Simulation summary

When the gas-phase addition MoO2(pentane-2,4-dionato)2 + CH3OH → MoO(CH3O)(pentane-2,4-dionato)2(OH) (acac: acetylacetonate) is calculated with transition-state theory with Eckart tunneling on PBE0-D3(BJ)//ωB97X-D3(BJ) (remark: not checked against measurements; part of the path wasn't followed, so the barrier may be higher; may be far slower at low pressure), the log10 of the rate constant in cm³ molecule⁻¹ s⁻¹ (100 °C, high-pressure limit) is -27.7, the log10 of the rate constant in cm³ molecule⁻¹ s⁻¹ (200 °C, high-pressure limit) is -25.2, the log10 of the rate constant in cm³ molecule⁻¹ s⁻¹ (300 °C, high-pressure limit) is -23.5 and the log10 of the rate constant in cm³ molecule⁻¹ s⁻¹ (400 °C, high-pressure limit) is -22.2.

When the reaction Si3H8* → SiH3SiHSiH3* + H* on Si-terminated CoSi2(111) precovered with 2.7 Me-amd per nm² (1.49 nm² cell, Me-amd: N,N'-dimethylacetamidinate) is calculated with optB88-vdW//rev-vdW-DF2 (remark: not checked against measurements; the layer rearranges into a lower form than its reference; the layer has a lower arrangement that the search missed), the reaction energy (each species adsorbed separately) is -0.15 eV.

We ran LC-ωPBE-D3(BJ)/SMD//B3LYP-D4 on In–N bond cleavage in In(OH)2(H2O)-NHIn(OH)2(H2O) (a cluster model of InN) by H3PO4 in aqueous solution (pathway with the entering group first bound to the metal, at 1 M etchant with 3 more explicit waters) (remark: this method missed its lab check; the change with temperature is unreliable; the metal has fewer neighbors than in many solids, so may react far more easily than its film; the metal may hold too few waters; ωB97M-V's barriers on metals are below measured ones; forms with a further bridge, which can be much lower, were left out) and found that its log10 of the Eyring rate per bond in s⁻¹ (80 °C, 1 mol/L of etchant) is 0.9.

We ran DD-r2SCAN on the Ti_Zn defect in sphalerite (zinc sulfide) (spin magnetic moments of 0 and 1 μB in charge states +2 and +1, respectively) (remark: such values missed their lab check) and found that its emission width at 0 K (electron capture at charge +2) is 0.31 eV.

When C on O's site next to Sn on Hf's site in monoclinic HfO2 [P21/c] (on the O site with 3 Hf neighbours at a mean 2.08 Å, net spin 1 μB at charge +1 and 2 μB at charge 0) is calculated with HSE06 (remark: one charge is never the lowest (negative U); the spin is unsure; such energies were too low in their lab check), the vertical photoionization energy (electron release from charge 0) is 5.10 eV.

We ran binary-encounter-Bethe (BEB) theory on G0W0 levels//ωB97X-D3(BJ) on gaseous Cu(hfac)(vtms) (name: (hexafluoroacetylacetonato)(vinyltrimethylsilane)copper) (remark: not checked against measurements) and found that its total electron-impact ionization cross section at 70 eV is 36.9 Å², its total electron-impact ionization cross section at 100 eV is 38.1 Å², its total electron-impact ionization cross section at 200 eV is 33.3 Å², its total electron-impact ionization cross section at 500 eV is 21.3 Å² and its total electron-impact ionization cross section at 1000 eV is 13.4 Å².

When a free-standing (0001) film of 6 cation layers cut from wurtzite (P63mc) AlN (2×2 cell, with 1 × (OH⁻ added on the positive face and H⁺ added on the negative face) per 33 Å² cell) is calculated with r2SCAN on r2SCAN+rVV10 geometries (remark: not checked against measurements; unsure, as the film's gap is nearly or fully closed in r2SCAN+rVV10; includes the effect of the field from its faces' net charge; the bare film is only metastable; it may have no barrier to the lower form; only metastable), the energy change from the bare film (per pair of charges put on the faces, taking up H2O, negative if favorable) is -6.296 eV.

When cleavage of WOCl4* into WCl4* + O* on a tetragonal WSi2(112) slab terminated by Si and pre-covered by 3.2 N(CH3)2 per nm² (surface cell area 1.24 nm²) is calculated with harmonic transition-state theory on RPBE//rev-vdW-DF2 (remark: the barrier may be far too high, as the path may not begin at the reactant's lowest pose; the surface itself rearranges; the path may rise further; any barrier to entering the layer is left out; only an estimate, as no saddle converged; may be too fast, as any rise to the separated fragments isn't counted), the log10 of the reaction probability per collision from the gas (300 °C, if the layer doesn't block it) is -16.3.

When the K_Nb defect in B-niobium pentoxide [No. 15] is calculated with r2SCAN, the distance from the K atom to its nearest neighbour, O (charge +4) is 2.39 Å, the displacement of the K atom from the lattice site (charge +4) is 0.67 Å, the distance from the K atom to its nearest neighbour, O (charge +3) is 2.39 Å, the displacement of the K atom from the lattice site (charge +3) is 0.61 Å, the distance from the K atom to its nearest neighbour, O (charge 0) is 2.40 Å and the displacement of the K atom from the lattice site (charge 0) is 0.73 Å.

When the band of the antisymmetric C-H stretch of CH3 bonded to N (the highest in wavenumber of 3 such; one mode per cell) at the reacting site after the step Hf(NMe2)4 → Hf(NMe2)3* + NMe2* on Ir(111) (clean) (cell area 1.0 nm²) is calculated with r2SCAN+rVV10 (remark: such values missed their lab check in r2SCAN+rVV10; the product may have lower forms), the harmonic wavenumber is 3119 cm-1, the anharmonic wavenumber (Morse estimate) is 2982 cm-1 and the harmonic wavenumber with D in place of H is 2304 cm-1.

We ran rev-vdW-DF2 on Ta in place of one N atom 4.8 Å below the N-terminated ε-TaN(10-11) surface (Ta relaxes off the site) (remark: this method missed its lab check on pure metals; metastable, as a structure with a displaced host atom lies over 1 eV lower) and found that its substitution energy (Ta taken from solid Ta, N returned to gaseous NH3 minus 3/2 H2) is 10.20 eV.

When a single H2S molecule on freestanding graphene with a pore formed by removing two fused rings (ten carbons) and capping each of the 8 edge atoms with one H is calculated with r2SCAN+rVV10 (remark: a lower path may be missing), the zero-point correction to the energy relative to the free gas (at the transition state for passing through) is 0.059 eV.